Simulation summary

1. BaBAsO<sub>5</sub> in P3<sub>1</sub>21, element: O, hole: whole: DFT-r2SCAN E(first peak) − E(first inflection) 0.4 eV
2. CuTaO<sub>3</sub> in R-3c, element: O, hole: whole: DFT-r2SCAN E(first peak) − E(first inflection) 0.5 eV
3. PbB<sub>2</sub>O<sub>3</sub>F<sub>2</sub> in P31m, element: B, hole: whole: DFT-r2SCAN E(first peak) − E(first inflection) 2.1 eV
4. ammonium chloride in R3m: DFT-r2SCAN E(first peak) − E(first inflection) 1.2 eV